Simulation summary

crystal  space group  system  theory  result
tetragonal ordered Zr2Ge0.5Si0.5  #97  -1.5% equibiaxial strain in (100)  HISS  volume per atom 19.1 Å³/atom
monoclinic MgHg2Se2Te  #8  -  HSE06  calculated bandgap 0.80 eV